DFT results

When ordered In₀.₅Ga₀.₅As₀.₇₅Sb₀.₁₂₅P₀.₁₂₅ (space group #6) is calculated with RPBE+D3 (remark: doubtful: it includes the strain energy of another functional's geometry), the energy of mixing from In2Ga2As3Sb and In2Ga2As3P in the R3m structure is 2.467 meV/atom.